Simulation summary

gaseous TeHCl (name: chlorohydridotellurium) was studied in binary-encounter-Bethe (BEB) theory on G0W0 levels//ωB97X-D3(BJ) (remark: not checked against measurements), where its total electron ionization cross section at 10 eV equals 0.340 Å², its total electron ionization cross section at 12 eV equals 0.941 Å², its total electron ionization cross section at 15 eV equals 2.48 Å², its total electron ionization cross section at 20 eV equals 4.84 Å², its total electron ionization cross section at 30 eV equals 7.66 Å² and its total electron ionization cross section at 50 eV equals 9.33 Å². Within binary-encounter-Bethe (BEB) theory on G0W0 levels//ωB97X-D3(BJ), gaseous Pt(OH)2 (name: dihydroxoplatinum) (remark: not checked against measurements; a ground state's spin is unsure) is found to have a total electron ionization cross section at 10 eV of 0.0111 Å², a total electron ionization cross section at 12 eV of 0.512 Å², a total electron ionization cross section at 15 eV of 1.86 Å², a total electron ionization cross section at 20 eV of 4.16 Å², a total electron ionization cross section at 30 eV of 7.30 Å² and a total electron ionization cross section at 50 eV of 10.0 Å². gaseous CoCl2(NCMe) (name: (acetonitrile)dichlorocobalt) was studied in binary-encounter-Bethe (BEB) theory on Hartree-Fock orbitals with an ωB97M-V threshold (remark: not checked against measurements), where its total electron ionization cross section at 10 eV equals 0.0261 Å². Within binary-encounter-Bethe (BEB) theory on G0W0 levels//ωB97X-D3(BJ), gaseous CHClBrI (name: bromochloroiodomethane) (remark: not checked against measurements) is found to have a total electron ionization cross section at 10 eV of 0.00924 Å², a total electron ionization cross section at 12 eV of 1.00 Å², a total electron ionization cross section at 15 eV of 3.44 Å², a total electron ionization cross section at 20 eV of 7.22 Å², a total electron ionization cross section at 30 eV of 11.9 Å² and a total electron ionization cross section at 50 eV of 15.0 Å².